Calculated properties

TlCdCrCl6 [P312, trigonal] by DFT-PBEsol → enthalpy of formation -1.1 eV per atom
Sn4GeSSe9 [Cm, monoclinic], 2D slab, 1 monolayer by HSE06+D3(BJ) (remark: doubtful: it includes the strain energy of another functional's geometry) → enthalpy of formation -0.3 eV per atom
Na3WO3F3 [R3, rhombohedral] by DFT-r2SCAN → enthalpy of formation -2.7 eV per atom
Cs2AgCoI5Cl [Cm, monoclinic] by DFT-PBEsol → enthalpy of formation -0.9 eV per atom